{"formula": "amorphous InGaZnO4", "case": "O atom (bonded to 1 In, 1 Ga and 1 Zn at 1.89 to 2.12 Å), defect-free, melt-quenched sample 1", "xc": "r²SCAN", "remark": "such values missed their lab check; a learned potential made the glass", "¹⁷O quadrupole coupling constant (C_Q) [MHz]": -3.04, "electric-field-gradient (EFG) asymmetry η": 0.79}